First-principles data

[dielectric-dependent range-separated hybrid r2SCAN] Hf-site Sn in free-standing 1T-HfS2 single layer (remark: the defect holds the carrier little better than the perfect sheet does; such values missed their lab check): (2+/0) level relative to the valence band maximum = 0.04 eV, (2+/0) level's depth below the conduction band minimum = 3.02 eV, vacuum-aligned ε(+2/0) = -7.46 eV
[HSE] Zr-site Cu in free-standing 1T-ZrS2 single layer (remark: the defect holds the carrier little better than the perfect sheet does; a charge is only barely stable; such values missed their lab check): (2+/+) level relative to the valence band maximum = 0.09 eV, (2+/+) level's depth below the conduction band minimum = 1.97 eV, vacuum-aligned ε(+2/+1) = -7.02 eV
[DD-RSH-CAM] 4H-SiC [P63mc], Ag on C's site, on the 2b site with 4 Si neighbours at a mean 1.88 Å (remark: less sure for a partly filled d or f shell): (3+/2+) level relative to the valence band maximum = 1.26 eV, (3+/2+) level's depth below the conduction band minimum = 2.07 eV
[r²SCAN] wurtzite AlN [P63mc], Ir substituting for Al (Ir_Al), in its lowest form at each charge (remark: not checked against measurements): (+/0) level relative to the valence band maximum = 1.84 eV, shift per unit pressure of the (+1/0) defect level measured from the valence band edge, E_T − E_V = 7 meV/GPa, pressure coefficient of E_C − ε(+1/0) = 35 meV/GPa
[rev-vdW-DF2] interstitial tungsten embedded within a suspended 2H-phase WSe2 monolayer subjected to 4% equibiaxial tension (remark: the same atoms are lower as another defect; such values missed their lab check): (0/-) level relative to the valence band maximum = 1.31 eV, (0/-) level's depth below the conduction band minimum = -0.22 eV, vacuum-aligned ε(0/-1) = -4.11 eV
[r2SCAN+rVV10 on r2SCAN geometries] additional nickel atom in the amorphous SiO2 matrix, mean over cells' lowest sites (remark: not checked against measurements; a learned potential made the glass): (2+/+) level relative to the valence band maximum = 1.51 eV, (+/0) level relative to the valence band maximum = 3.91 eV, (0/-) level relative to the valence band maximum = 4.61 eV
[HSE] GeSi3 [P-4m2], Mg substituting for Ge (Mg_Ge), an ordered alloy (remark: may be too deep; this method missed its lab check): (0/-) level relative to the valence band maximum = 0.42 eV, (0/-) level's depth below the conduction band minimum = 0.51 eV
[r2SCAN+rVV10 with HSE06 band edges] α-Sb2Te3, H at an interstitial site (H_i) (remark: an unsure finite-size correction; a lower state may be missing; spin-orbit coupling matters here, and is left out; this method missed its lab check): (+/-) level relative to the valence band maximum = 0.14 eV, (+/-) level's depth below the conduction band minimum = 0.30 eV
[HSE] InGaZnO4 [P2/m], F–Li complex (F_O–Li_Zn), with its cations ordered, in its lowest form at each charge (remark: not checked against measurements): (+/0) level relative to the valence band maximum = 0.21 eV, shift per unit pressure of the (+1/0) defect level measured from the valence band edge, E_T − E_V = -22 meV/GPa, pressure coefficient of E_C − ε(+1/0) = 45 meV/GPa
[HSE] wurtzite GaN [P63mc], Li on Ga's site, net spin 2 μB at charge 0 and 1 μB at charge -1: (0/-) level relative to the valence band maximum = 0.60 eV, (0/-) level's depth below the conduction band minimum = 2.62 eV; vs lab value: GaN (P63mc): defect level above the valence band = 0.75 eV (for Li, acceptor); GaN (wurtzite, P63mc): defect level above the valence band = 0.75 eV (for Li, acceptor, Ga site)
[r2SCAN with HSE06 band edges] cubic BP, F substituting for P (F_P): (+/0) level relative to the valence band maximum = 0.84 eV, (+/0) level's depth below the conduction band minimum = 1.12 eV, (0/-) level relative to the valence band maximum = 1.72 eV, (0/-) level's depth below the conduction band minimum = 0.24 eV
[r2SCAN+rVV10] single S atom adsorbed on free-standing puckered GeS monolayer (remark: the same atoms are lower as another defect; such values missed their lab check): (-/2-) level relative to the valence band maximum = 2.38 eV, (-/2-) level's depth below the conduction band minimum = -0.40 eV, vacuum-aligned ε(-1/-2) = -2.96 eV
[r2SCAN+rVV10] Y adatom defect in free-standing monolayer h-BN (remark: the electrons may not be bound; such values missed their lab check): (0/-) level relative to the valence band maximum = 4.81 eV, vacuum-aligned ε(0/-1) = -1.23 eV
[HSE06 + a hydrogenic model with r2SCAN's band mass] rhombohedral Bi2Te3 [R-3m], interstitial B (remark: a lower state may be missing; spin-orbit coupling matters here, and is left out; this method missed its lab check): (+/0) level relative to the valence band maximum = 0.83 eV, (+/0) level's depth below the conduction band minimum = 0.00 eV
[dielectric-dependent range-separated hybrid r2SCAN] germanium substituting for tin in a free-standing black-phosphorus-like puckered SnSe monolayer (remark: an unsure charge correction; such values missed their lab check): (2+/0) level relative to the valence band maximum = -0.01 eV, (2+/0) level's depth below the conduction band minimum = 2.20 eV, vacuum-aligned ε(+2/0) = -5.09 eV
[DD-r2SCAN] low quartz (SiO2), F–H complex (F_O–H_i), in its lowest form at each charge (remark: the pair may not be bound; not checked against measurements): (0/2-) level relative to the valence band maximum = 9.20 eV, shift per unit pressure of the (0/-2) defect level measured from the valence band edge, E_T − E_V = -31 meV/GPa, pressure coefficient of E_C − ε(0/-2) = 160 meV/GPa
[r2SCAN+rVV10 with HSE06 band edges] α-GeTe, Mg at an interstitial site (Mg_i) (remark: a lower state may be missing; spin-orbit coupling matters here, and is left out; this method missed its lab check): (2+/0) level relative to the valence band maximum = 0.66 eV, (2+/0) level's depth below the conduction band minimum = 0.06 eV
[r2SCAN with HSE06 band edges + a polaron self-interaction correction] ZrO2 [Pca21], Na at an interstitial site (Na_i) (remark: the carriers may be the host's own; a lower state may be missing; the host's gap may be too narrow; the carriers probably lie mostly on the host's atoms): (+/0) level relative to the valence band maximum = 4.85 eV, (+/0) level's depth below the conduction band minimum = 0.65 eV
[HSE] zinc-blende BAs, Cr at an interstitial site (Cr_i) (remark: a lower state may be missing; less sure for a partly filled d or f shell; this method missed its lab check): (+/0) level relative to the valence band maximum = 1.06 eV, (+/0) level's depth below the conduction band minimum = 0.77 eV
[G₀W₀@r2SCAN + r2SCAN relaxation energies] corundum (Al2O3), B at an interstitial site (B_i) (remark: a lower state may be missing; an unsure finite-size correction; the host's gap may be too narrow; not converged with the cell's size; not checked against measurements): (3+/+) level relative to the valence band maximum = 6.00 eV
[HSE] ordered inverse spinel Zn2SnO4 [P4122], Bi substituting for Zn (Bi_Zn), on the 4c site with 4 O neighbours at a mean 1.99 Å (remark: spin-orbit coupling matters here, and is left out; the host's gap may be too narrow): (2+/+) level relative to the valence band maximum = 0.75 eV, (2+/+) level's depth below the conduction band minimum = 2.58 eV
[r²SCAN] HfZrO4 [Pc], W on Hf's site next to interstitial O, an ordered alloy, in its lowest form at each charge (remark: not checked against measurements): (2+/0) level relative to the valence band maximum = 1.03 eV, shift per unit pressure of the (+2/0) defect level measured from the valence band edge, E_T − E_V = 9 meV/GPa, pressure coefficient of E_C − ε(+2/0) = 4 meV/GPa
[DD-RSH-CAM] Ge4Se3S [P-1], As at an interstitial site (As_i), an ordered alloy (remark: a lower state may be missing; a charge may not be stable; this method missed its lab check): (3+/+) level relative to the valence band maximum = 0.21 eV, (3+/+) level's depth below the conduction band minimum = 1.20 eV
[DD-r2SCAN] C [Fd-3m], Ge on C's site next to a vacancy of C, in its lowest form at each charge: (-/2-) level relative to the valence band maximum = 2.90 eV, shift per unit pressure of the (-1/-2) defect level measured from the valence band edge, E_T − E_V = 2 meV/GPa, pressure coefficient of E_C − ε(-1/-2) = 3 meV/GPa
[r2SCAN with HSE06 band edges + a polaron self-interaction correction] ζ-Nb2O5, Ga substituting for Nb (Ga_Nb) (remark: a charge may not be stable; the host's gap is unsure; the carriers probably lie mostly on the host's atoms): (0/-) level relative to the valence band maximum = 1.05 eV, (0/-) level's depth below the conduction band minimum = 3.01 eV, (-/2-) level relative to the valence band maximum = 1.15 eV, (-/2-) level's depth below the conduction band minimum = 2.92 eV
[r2SCAN+rVV10] Pd on Mo's site in free-standing monolayer 2H-MoS2 (remark: such values missed their lab check): (2+/+) level relative to the valence band maximum = -0.66 eV, (2+/+) level's depth below the conduction band minimum = 2.43 eV, vacuum-aligned ε(+2/+1) = -6.82 eV, (+/0) level relative to the valence band maximum = 0.34 eV, (+/0) level's depth below the conduction band minimum = 1.43 eV, vacuum-aligned ε(+1/0) = -5.82 eV
[DD-RSH-CAM] Si2ON2 [Cmc21], Al on Si's site (remark: a lower state may be missing; the host's gap may be too wide; this method missed its lab check): (+/0) level relative to the valence band maximum = 1.09 eV, (+/0) level's depth below the conduction band minimum = 7.01 eV, (0/-) level relative to the valence band maximum = 1.83 eV, (0/-) level's depth below the conduction band minimum = 6.27 eV
[HSE] rhombohedral BaTiO3, As substituting for O (As_O) (remark: the host's gap is unsure; not checked against measurements): (3+/+) level relative to the valence band maximum = 2.65 eV, (3+/+) level's depth below the conduction band minimum = 1.64 eV
[r²SCAN] diamond cubic Si [Fd-3m], Nb on Si's site, in its lowest form at each charge: (0/-) level relative to the valence band maximum = 0.37 eV, shift per unit pressure of the (0/-1) defect level measured from the valence band edge, E_T − E_V = -4 meV/GPa, pressure coefficient of E_C − ε(0/-1) = -14 meV/GPa; vs lab value: Si (Fd-3m): defect level below the conduction band = 0.28 eV (for Nb, acceptor, Nb implanted, junction space-charge techniques)
[HSE] monoclinic HfO2 [P21/c], interstitial O next to interstitial O, in its lowest form at each charge (remark: not checked against measurements): (2+/+) level relative to the valence band maximum = 1.15 eV, shift per unit pressure of the (+2/+1) defect level measured from the valence band edge, E_T − E_V = 0 meV/GPa, pressure coefficient of E_C − ε(+2/+1) = 0 meV/GPa
[DD-r2SCAN] B1 MgO, Pb substituting for Mg (Pb_Mg), in its lowest form at each charge (remark: not checked against measurements): (+/0) level relative to the valence band maximum = 4.37 eV, shift per unit pressure of the (+1/0) defect level measured from the valence band edge, E_T − E_V = 31 meV/GPa, pressure coefficient of E_C − ε(+1/0) = 34 meV/GPa
[HSEsol] beta-Ga2O3, Zn substituting for Ga (Zn_Ga), in its lowest form at each charge (remark: not checked against measurements): (+/0) level relative to the valence band maximum = 0.67 eV, shift per unit pressure of the (+1/0) defect level measured from the valence band edge, E_T − E_V = -16 meV/GPa, pressure coefficient of E_C − ε(+1/0) = 61 meV/GPa